Q: What does AM05 give for Bi3GaHf2 (P-4m2) (biaxial ε_∥ = -4.5%, (001) plane)?
A: The electronic density of states near the Fermi level (within about 0.2 eV) is 0.376 states/eV per atom, the strain energy per atom is 60.77 meV atom⁻¹ and the mean in-plane normal stress in the tension-positive convention is -10.07 GPa.

Q: What does MACE-MPA-0 (machine-learned potential) give for AsPTa2 (R3m)?
A: The ΔH_f is -0.54 eV/atom.

Task: estimate the optB86b-vdW result for Nb3W (Pm-3n) (shear strain of +2.25% between the [001] and [110] directions).
Answer: electronic density of states near the Fermi level (within about 0.2 eV) 1.220 states/eV per atom, strain energy per atom -0.139 meV atom⁻¹ and shearing stress (τ) 0.004 GPa

Q: What does DFT-r2SCAN give for Cs2O5P2S (Imm2) (biaxial ε_∥ = -2%, (001) plane) (remark: without LO-TO splitting)?
A: The highest Γ-point phonon frequency is 1259 cm^-1.

Task: estimate the DFT-HSE06 result for Ag2Ba2Se3 (C2/m).
Answer: volume 28.7 Å³/atom

Q: What does DFT-r2SCAN give for Ba2H2Se (P-3m1)?
A: The m_e* is 0.66 mₑ.

Q: What does DFT (LDA) give for InSe2Tl (R3m)?
A: The ΔH_f is -0.36 eV/atom.

Task: estimate the DFT-PBEsol result for Cd5HgSe2Te4 (P3m1).
Answer: C44 11.70 GPa, VRH Poisson's ratio 0.359, v_L (polycrystal) 3.170 km/s, v_t (polycrystal) 1.485 km/s and Debye temperature from elastic constants 156.5 K

Q: What does BLYP give for B2Ir3Lu (P6/mmm)?
A: The calculated band gap is 0.00 eV.

Task: estimate the DFT-HSE06 result for Mo5Ta (P2/m) (+2% [100] uniaxial strain).
Answer: volume 15.9 Å³/atom

Q: What does DFT-HSE06 give for Ca2Ga4Sr (Immm) (biaxial ε_∥ = +3.6%, (001) plane)?
A: The electronic density of states near the Fermi level (within about 0.2 eV) is 0.409 states/eV per atom, the strain energy per atom is 19.17 meV atom⁻¹ and the mean in-plane normal stress in the tension-positive convention is 2.935 GPa.

Q: What does PET-OMat-S (machine-learned potential) give for Ta3Ti2 (I4/mmm) (remark: doubtful: it relaxed to a cell whose proportions differ from the given one's by over 8%)?
A: The volume is 17.8 Å³/atom.

Task: estimate the DFT-r2SCAN result for orthorhombic copper germanate (-1.5% [010] uniaxial strain) (remark: not the ground state).
Answer: magnetization M 0.20 μB/atom

Task: estimate the DFT-PBEsol result for Ba2AgCu (R3m) (-2% biaxial strain in the (11-20) plane).
Answer: electronic density of states near the Fermi level (within about 0.2 eV) 0.669 states/eV per atom, mean Fermi velocity ⟨v_F⟩ 3.749 10⁵ m/s, strain energy per atom 3.017 meV atom⁻¹ and mean in-plane normal stress in the tension-positive convention -0.662 GPa

Q: What does DFT-PBEsol give for CdLiP (R-3m)?
A: The C33 is 88.69 GPa, the C44 is 28.19 GPa, the VRH Poisson's ratio is 0.238, the v_L (polycrystal) is 4.713 km/s, the v_t (polycrystal) is 2.763 km/s and the Debye temperature from elastic constants is 344.1 K.

Task: estimate the HISS result for AlGa2In2N5 (R3m).
Answer: calculated band gap 2.32 eV